DFT results

Crystal, Theory, Remark, Result
LaSc0.5In0.5O3/Ba0.5Pb0.5Zr0.75Ge0.25O3 on BaZr0.75Sn0.25O3(001), a dielectric-dependent hybrid + SOC, -, hole barrier from the first layer into the second -0.322 eV; computed first layer's gap 6.128 eV; computed second layer's gap 4.683 eV
β-Al1.5Ga0.5O3/β-Al0.75Ga1.25O3 heterostructure on β-Al0.5Ga1.5O3(−201), a dielectric-dependent hybrid + SOC, this method failed a lab check: barrier for holes, hole barrier from the first layer into the second -0.262 eV